near-interface oxygen vacancy in a-Al$_{2}$O$_{3}$/a-InGa$_{3}$Zn$_{2}$O$_{8}$, site with 1 Ga and 2 Zn neighbors in amorphous InGa$_{3}$Zn$_{2}$O$_{8}$, 1.6 Å away from interface 2 by HISS (remark: one site in one model; a metastable level in HSE06; the glass itself may hold the carrier; the same calculation in HSE06 missed its lab check) -> +1/0 trap level above the valence band edge of amorphous InGa$_{3}$Zn$_{2}$O$_{8}$ 3.16 eV